{"formula": "CuPt4Cr3", "sg": "P4/mmm, no. 123", "xc": "GGA-PBEsol", "remark": "not the ground state", "density of states within about 0.2 eV of the Fermi energy [states/eV per atom]": 0.907, "spin polarization around the Fermi energy [%]": 19.71, "Voigt–Reuss–Hill shear modulus [GPa]": 146.2, "E_Hill [GPa]": 370.7, "C11 [GPa]": 547.7, "C12 [GPa]": 87.15}